First-principles data

Compound & Functional & Incremental adsorption energy per atom for the last O atoms [eV] & Average adsorption energy E$_{ads}$ per oxygen adatom [eV] \\
\hline
oxygen on a monolayer of Pd on Ru(0001), after 3 L of O2 at 350 K & the mean of r2SCAN and BEEF-vdW & -0.77 & -0.76 \\